DFT results

Within r²SCAN, orthorhombic YbAgSb in #62 is found to have an electric field gradient Vzz at Ag of -1.88 ×10²¹ V/m², an asymmetry parameter η of the Ag EFG tensor of 0.66, an electric field gradient Vzz at Sb of 16.8 ×10²¹ V/m², an asymmetry parameter η of the Sb EFG tensor of 0.56, a magnitude of the Sb quadrupole coupling constant of 221 MHz and a highest-frequency Sb NQR line of 62.9 MHz.
Sc2WB6 in P6/mmm was studied in r²SCAN, where its electric field gradient Vzz at Sc equals 0.90 ×10²¹ V/m², its asymmetry parameter η of the Sc EFG tensor equals 0.00, its magnitude of the Sc quadrupole coupling constant equals 4.79 MHz, its highest-frequency Sc NQR line equals 1.03 MHz, its electric field gradient Vzz at W equals 20.2 ×10²¹ V/m² and its asymmetry parameter η of the W EFG tensor equals 0.00.
orthorhombic YAsS3 in #40 was studied in r²SCAN+rVV10, where its electric field gradient Vzz at Y equals -5.37 ×10²¹ V/m², its asymmetry parameter η of the Y EFG tensor equals 0.70, its electric field gradient Vzz at As equals -15.3 ×10²¹ V/m², its asymmetry parameter η of the As EFG tensor equals 0.03, its magnitude of the As quadrupole coupling constant equals 115 MHz and its highest-frequency As NQR line equals 57.6 MHz.
monoclinic Rb2Zn2SnTe4 in #12 was studied in r²SCAN+rVV10, where its electric field gradient Vzz at Rb equals -1.26 ×10²¹ V/m², its asymmetry parameter η of the Rb EFG tensor equals 0.18, its magnitude of the Rb quadrupole coupling constant equals 4.07 MHz, its highest-frequency Rb NQR line equals 2.05 MHz, its electric field gradient Vzz at Zn equals -2.99 ×10²¹ V/m² and its asymmetry parameter η of the Zn EFG tensor equals 0.42.
tetragonal CaCo2GeAs in #107 was studied in r²SCAN, where its electric field gradient Vzz at As equals 10.1 ×10²¹ V/m², its asymmetry parameter η of the As EFG tensor equals 0.04, its magnitude of the As quadrupole coupling constant equals 76.0 MHz and its highest-frequency As NQR line equals 38.0 MHz.
Within r²SCAN, G-phase Hf6Co16Si7 is found to have an electric field gradient Vzz at Hf of 11.5 ×10²¹ V/m², an asymmetry parameter η of the Hf EFG tensor of 0.00, a magnitude of the Hf quadrupole coupling constant of 933 MHz and a highest-frequency Hf NQR line of 200 MHz.
monoclinic Zn2(O2)F4 in #12 was studied in r²SCAN+rVV10, where its electric field gradient Vzz at Zn equals 4.07 ×10²¹ V/m², its asymmetry parameter η of the Zn EFG tensor equals 0.03, its magnitude of the Zn quadrupole coupling constant equals 12.0 MHz, its highest-frequency Zn NQR line equals 3.60 MHz, its electric field gradient Vzz at O equals 14.3 ×10²¹ V/m² and its asymmetry parameter η of the O EFG tensor equals 0.02.
tetragonal YNiSiC in #129 was studied in r²SCAN, where its electric field gradient Vzz at Si equals -5.82 ×10²¹ V/m², its asymmetry parameter η of the Si EFG tensor equals 0.00, its electric field gradient Vzz at C equals -1.37 ×10²¹ V/m² and its asymmetry parameter η of the C EFG tensor equals 0.00.
La2Ti4O11 in C2/c was studied in r²SCAN, where its electric field gradient Vzz at La equals -9.28 ×10²¹ V/m², its asymmetry parameter η of the La EFG tensor equals 0.96, its magnitude of the La quadrupole coupling constant equals 46.2 MHz and its highest-frequency La NQR line equals 8.93 MHz.
CsRbPdI4 in Pmmm was studied in r²SCAN+rVV10, where its electric field gradient Vzz at Cs equals 2.54 ×10²¹ V/m², its asymmetry parameter η of the Cs EFG tensor equals 0.21, its magnitude of the Cs quadrupole coupling constant equals 0.210 MHz, its highest-frequency Cs NQR line equals 0.045 MHz, its electric field gradient Vzz at Rb equals -1.30 ×10²¹ V/m² and its asymmetry parameter η of the Rb EFG tensor equals 0.80.
C14 ScFe2 in #194 was studied in r²SCAN, where its electric field gradient Vzz at Sc equals -0.03 ×10²¹ V/m².
Within r²SCAN, Nb2NiSe4 in C2/m is found to have an electric field gradient Vzz at Ni of -5.27 ×10²¹ V/m², an asymmetry parameter η of the Ni EFG tensor of 0.30, a magnitude of the Ni quadrupole coupling constant of 20.7 MHz, a highest-frequency Ni NQR line of 10.5 MHz, an electric field gradient Vzz at Nb of 2.33 ×10²¹ V/m² and an asymmetry parameter η of the Nb EFG tensor of 0.87.